Calculated properties

crystal  case  theory  remark  energy of defect formation with the Fermi level at the gap centre [eV]
stannite-type Cu2HgGeS4  mercury vacancy, at the chemical potential limit most favorable to the defect  r2SCAN with HSE06 band edges  further charges may be stable  1.12